First-principles data

Crystal  Space group  Method  Enthalpy of formation [eV per atom]
Al<sub>2</sub>C<sub>2</sub>CrHf<sub>3</sub>  P3m1  BEEF-vdW  -0.5